First-principles data

Q: What does DFT-r2SCAN give for Pb2MgTeO8 [Cmmm]?
A: The hole mass (along a) is 1.8 m_e, the hole mass (along b) is 1.9 m_e and the hole mass (along c) is 2.2 m_e.

Task: estimate the r2SCAN+rVV10 result for the thallium scandium tin selenide Tl2Sc2SnSe6 [C2/m].
Answer: hole mass (at 6° from the normal to the ab plane) 0.23 m_e, hole mass (at 6° from a) 0.73 m_e and hole mass (along b) 2.4 m_e

Q: What does r2SCAN+rVV10 give for the barium lanthanum bismuth sulfide BaLaBi2S6 [P2_1/c]?
A: The hole mass (at 28° from [10−1]) is 0.51 m_e, the hole mass (at 33° from [101]) is 1.9 m_e and the hole mass (along b) is 17 m_e.

Q: What does r2SCAN+rVV10 give for GeAsSe [Pnna]?
A: The hole mass (along c) is 1.1 m_e, the hole mass (along b) is 1.7 m_e and the hole mass (along a) is 2.5 m_e.

Q: What does DFT-r2SCAN give for SiO2 [C2/c]?
A: The hole mass (at 14° from the normal to the bc plane) is 3.5 m_e, the hole mass (along b) is 9.3 m_e and the hole mass (at 14° from c) is 14 m_e.

Task: estimate the DFT-r2SCAN result for the gadolinium plutonium oxide Gd2PuO6 [P-3m1].
Answer: hole mass (in the ab plane) 1.7 m_e and hole mass (along c) 39 m_e

Q: What does r2SCAN+U give for MgZnMnF6 [P-31c]?
A: The hole mass (in the ab plane) is 39 m_e.

Task: estimate the DFT-r2SCAN result for Rb2Ba2IrO6 [C2/m].
Answer: hole mass (along b) 3.5 m_e, hole mass (at 8° from a) 6.2 m_e and hole mass (at 8° from the normal to the ab plane) 28 m_e

Task: estimate the DFT-r2SCAN result for rubidium copper trifluoride [P4/mbm].
Answer: hole mass (in the ab plane) 4.8 m_e and hole mass (along c) 4.7 m_e

Q: What does r2SCAN+U give for the magnesium cobalt iron oxide Mg30CoFeO32 [P4/mmm]?
A: The hole mass (along c) is 33 m_e.

Q: What does r2SCAN+U give for the thallium chromium fluoride Tl2CrF6 [P-3m1]?
A: The hole mass (in the ab plane) is 2.7 m_e and the hole mass (along c) is 21 m_e.

Q: What does r2SCAN+rVV10 give for the potassium sodium silver bromide KNa2Ag2Br5 [C2/m]?
A: The hole mass (at 11° from the normal to the ab plane) is 1.2 m_e, the hole mass (along b) is 1.6 m_e and the hole mass (at 11° from a) is 5.9 m_e.

Task: estimate the r2SCAN+rVV10 result for the barium gadolinium cadmium sulfide Ba4Gd2Cd3S10 [Cmc2_1].
Answer: hole mass (along b) 0.61 m_e, hole mass (along a) 2.3 m_e and hole mass (along c) 29 m_e

Q: What does r2SCAN+rVV10 give for YInSe3 [P21/m]?
A: The hole mass (along a) is 0.20 m_e and the hole mass (along b) is 3.4 m_e.

Task: estimate the DFT-r2SCAN result for Ba2Zn3As2O2 [I4/mmm].
Answer: hole mass (in the ab plane) 0.31 m_e and hole mass (along c) 3.0 m_e

Q: What does DFT-r2SCAN give for cadmium chlorapatite (Cd5(PO4)3Cl)?
A: The hole mass (along c) is 0.51 m_e.

Task: estimate the DFT-r2SCAN result for the lithium gold oxide Li3AuO3 [P4_2/mnm].
Answer: hole mass (in the ab plane) 1.4 m_e and hole mass (along c) 14 m_e

Task: estimate the DFT-r2SCAN result for Sr3HfGe2O9 [P-3m1].
Answer: hole mass (in the ab plane) 1.9 m_e and hole mass (along c) 2.0 m_e

Task: estimate the DFT-r2SCAN result for lanthanum lutetium oxide [R-3].
Answer: hole mass (in the ab plane) 1.6 m_e and hole mass (along c) 4.6 m_e

Task: estimate the DFT-r2SCAN result for the rubidium neodymium oxide RbNdO2 [R-3m].
Answer: hole mass (in the ab plane) 2.3 m_e and hole mass (along c) 4.1 m_e

Q: What does DFT-r2SCAN give for tin niobate [R3m]?
A: The hole mass (in the ab plane) is 27 m_e and the hole mass (along c) is 1.2 m_e.

Task: estimate the DFT-r2SCAN result for RbH2PO3 [P21/c].
Answer: hole mass (normal to the ab plane) 12 m_e and hole mass (along b) 21 m_e

Q: What does DFT-r2SCAN give for the radium calcium tin oxide Ra3CaSn2O6 [P-3m1]?
A: The hole mass (in the ab plane) is 0.73 m_e and the hole mass (along c) is 2.9 m_e.

Q: What does r2SCAN+U give for the manganese tungsten oxide Mn2WO5 [C2/c]?
A: The hole mass (at 12° from [101]) is 2.1 m_e, the hole mass (at 12° from [10−1]) is 2.9 m_e and the hole mass (along b) is 4.1 m_e.